Substitutional O on the Sb site at the Sb-core 30° Shockley partial in aluminium antimonide (AlSb) [F-43m] (Burgers vector 1/6⟨112⟩, line along ⟨110⟩, glide plane (111), core structure: glide set, with its core atoms paired along the line, one defect per 17.5 Å of line) was studied in HSE06 on r2SCAN geometries (remark: not checked against measurements), where its most stable charge state (at the core, Fermi level at mid-gap) equals -1 e, its most stable charge state (in the bulk, Fermi level at mid-gap) equals -1 e and its transition level above the bulk valence band (+1/-1, in the bulk) equals 0.74 eV.
Within HSE06 on r2SCAN geometries, substitutional S on the P site at the P core of a Lomer dislocation in gallium monophosphide (GaP) [F-43m] (Burgers vector 1/2⟨110⟩, line along ⟨110⟩, glide plane (001), core structure: 5/7 ring, one defect per 15.4 Å of line) (remark: not checked against measurements; the crystal between the cell's cores is strongly sheared) is found to have a most stable charge state (at the core, Fermi level at mid-gap) of 1 e and a most stable charge state (in the bulk, Fermi level at mid-gap) of 1 e.
an additional rhodium atom in the amorphous TiSi2O6 matrix (EF halfway between the valence and conduction band edges) was studied in r2SCAN+rVV10 on r2SCAN geometries (remark: not checked against measurements; a learned potential made the glass), where its most stable charge state equals 1 e.
an additional rhodium atom in the amorphous Hf2Si2O5N2 matrix (EF halfway between the valence and conduction band edges) was studied in r2SCAN (remark: not checked against measurements; a learned potential made the glass), where its most stable charge state equals 0.00 e.
Within DD-PBE0 on r2SCAN geometries, an additional rhodium atom in the amorphous GeS2 matrix (EF halfway between the valence and conduction band edges) (remark: not checked against measurements; a learned potential made the glass; no lower charge was tried; the guest binds to a flaw of the glass in some cells) is found to have a most stable charge state of -1 e.
Within PBEsol on r2SCAN geometries, an additional cobalt atom in the amorphous Ta3N5 matrix (EF halfway between the valence and conduction band edges) (remark: not checked against measurements; a learned potential made the glass) is found to have a most stable charge state of 3 e.
Within HSE06 on r2SCAN geometries, an extra Ir atom in amorphous SiO2 with one OH group per six Si (EF halfway between the valence and conduction band edges) (remark: not checked against measurements; the glass is a bond-switching model) is found to have a most stable charge state of 0.00 e.
Sb on As's site at the As core of the 90° Shockley partial in GaAs [F-43m] (Burgers vector 1/6⟨112⟩, line along ⟨110⟩, glide plane (111), core structure: glide set, with the double-period reconstruction, one defect per 16.0 Å of line) was studied in HSE06 on r2SCAN geometries (remark: not checked against measurements), where its most stable charge state (at the core, Fermi level at mid-gap) equals 0.00 e, its most stable charge state (in the bulk, Fermi level at mid-gap) equals 0.00 e and its transition level above the bulk valence band (0/-3, at the core) equals 0.99 eV.